Simulation summary

DFT (LDA) gives a 2D slab of S1 Se1 Sn1 an electron affinity (EA) of 5.53 eV.

r2SCAN+D3(BJ) gives a 2D slab of Bi1 Sb1 Se2 Te1 (space group R3m, no. 160) (1 layer) an electron affinity (EA) of 4.64 eV.

r2SCAN+SOC gives the (110) surface of GaAlN2 (space group P4/mmm) (4.1 Å film) an electron affinity (EA) of 2.98 eV.

HSEsol predicts that the (110) surface of zinc-blende CdSe (space group F-43m) (8.8 Å film) has an electron affinity (EA) of 4.22 eV. As measured, CdSe (P63mc) has an electron affinity of 4.95 eV (approximate value).

DFT (r2SCAN) gives the (100) face of Cu1 La1 O1 Se1 (space group P4/nmm, no. 129) (6.0 Å film) an electron affinity (EA) of 2.11 eV.

DFT-PBE gives the (11-20) face of C2 Hf1 Si1 (space group P3m1, no. 156) (8.2 Å film) an electron affinity (EA) of 2.89 eV.

revPBE predicts that the (11-20) face of Pb1 S1 (space group P6_3mc, no. 186) (6.2 Å film) has an electron affinity (EA) of 3.54 eV. Experiment gives Pb1 S1 (Fm-3m) an electron affinity of 4.6 eV (300 K).

DFT-PBE predicts that the (0001) face of Al1 Ga1 O3 (space group R-3, no. 148) (4.4 Å film) has an electron affinity (EA) of 2.99 eV.